DFT results

Q: What does PET-OMAD-S (machine-learned potential) give for SnPbS4 [I-4]?
A: The lowest zone-center optical phonon frequency (negative if imaginary) is 49.39 cm⁻¹.

Q: What does PET-OMAD-S (machine-learned potential) give for ordered Hf$_{0.4}$Zr$_{0.6}$C [R$\bar{3}$m, #166]?
A: The lowest zone-center optical phonon frequency (negative if imaginary) is 84.25 cm⁻¹.

Task: estimate the revPBE+D3 result for ordered ZnS$_{0.5}$Se$_{0.5}$ [P$\bar{4}$m2, #115] (biaxial ε$_∥$ = +1.6%, (110) plane).
Answer: lowest zone-center optical phonon frequency (negative if imaginary) 42.07 cm⁻¹

Q: What does MACE-MPA-0 (machine-learned potential) give for Hg3P2 [Pn-3m]?
A: The lowest zone-center optical phonon frequency (negative if imaginary) is -31.62 cm⁻¹.

Q: What does PBEsol give for cinnabar-type HgSe (biaxial ε$_∥$ = +4.5%, (10$\bar{1}$0) plane)?
A: The lowest zone-center optical phonon frequency (negative if imaginary) is 20.85 cm⁻¹.

Task: estimate the GFN1-xTB (tight binding) result for As$_3$Ga$_2$In [Imm2, #44].
Answer: lowest zone-center optical phonon frequency (negative if imaginary) 37.45 cm⁻¹

Q: What does SevenNet-0 (machine-learned potential) give for InN$_6$Sc$_2$Y$_3$ [Cm, #8]?
A: The lowest zone-center optical phonon frequency (negative if imaginary) is 112.0 cm⁻¹.

Q: What does vdW-DF give for BAs [P63/mmc] (+3% uniaxial strain along [11-20])?
A: The lowest zone-center optical phonon frequency (negative if imaginary) is 27.24 cm⁻¹.